Computed values

Mg3La3Zn2Al (space group P-62m) by DFT (r2SCAN) → density of states within about 0.2 eV of the Fermi level 0.740 states/eV per atom
β-hafnium molybdate, +1.5% [100] uniaxial strain by DFT (r2SCAN) → volume 12.9 Å³/atom